Simulation summary

At the r2SCAN meta-GGA level, tetragonal CoFe6V (space group P4/mmm, tetragonal) shows an interband ε2 averaged over 800–2500 nm of 37. At the r2SCAN meta-GGA level, orthorhombic Al5AuLaPt (space group Imm2, orthorhombic) shows an interband ε2 averaged over 800–2500 nm of 25. At the r2SCAN meta-GGA level, La3IrAl3Sn2 (space group P-62m) shows an interband ε2 averaged over 800–2500 nm of 17. At the r2SCAN meta-GGA level, Ni2RuSe4 (space group P-1) shows an interband ε2 averaged over 800–2500 nm of 31. According to r2SCAN+rVV10, LaAc2ThBi4 (space group P2/m) has an interband ε2 averaged over 800–2500 nm of 2.1. According to r2SCAN meta-GGA, orthorhombic B4V3Zr (space group Pmm2, orthorhombic) has an interband ε2 averaged over 800–2500 nm of 38. At the r2SCAN meta-GGA level, monoclinic C3Si3V4Zr2 (space group C2/c, monoclinic) shows an interband ε2 averaged over 800–2500 nm of 48. At the r2SCAN meta-GGA level, ZrTiAsP (space group P63mc) shows an interband ε2 averaged over 800–2500 nm of 34. At the r2SCAN meta-GGA level, orthorhombic Ge5Nd2Ru3 (space group Ibam, orthorhombic) shows an interband ε2 averaged over 800–2500 nm of 29. At the r2SCAN meta-GGA level, orthorhombic IrRu6V5 (space group Immm, orthorhombic) shows an interband ε2 averaged over 800–2500 nm of 55. According to r2SCAN+rVV10, tetragonal Ba2Bi3La4N2 (space group I4/mmm, tetragonal) has an interband ε2 averaged over 800–2500 nm of 3.7. At the r2SCAN meta-GGA level, monoclinic Al13Ru4 (space group C2/m, monoclinic) shows an interband ε2 averaged over 800–2500 nm of 14.